- amorphous In-Ga-Zn oxide (In:Ga:Zn = 3:2:1), In atom (bonded to 6 O at 2.06 to 2.41 Å), defect-free, quenched sample 8: LAK on r2SCAN geometries (remark: such values missed their lab check, which had only other elements; a learned potential made the glass) C_Q(¹¹⁵In) -248 MHz
- amorphous In-Ga-O with In:Ga = 2:1, In atom (bonded to 6 O at 2.04 to 2.53 Å), melt-quench model no. 6, without defects: LAK on r2SCAN geometries (remark: such values missed their lab check, which had only other elements; a learned potential made the glass) C_Q(¹¹⁵In) 432 MHz